{"compound": "MgCd2Hg2Te5", "space_group": "Cm, no. 8", "system": "Zn_Hg (site 1 of 2), 1 in 6", "method": "DFT (r2SCAN)", "energy of substitution [eV]": -0.7}